[r2SCAN+D3(BJ)] MoSeTe (Pnma, #62), free-standing 2D crystal, 1 layer: valence band maximum below the vacuum level = 5.18 eV
[LDA] Na₂MgPb(101̄0) slab (P6₃/mmc, #194), 4.5 Å film: surface formation energy = 0.60 J/m2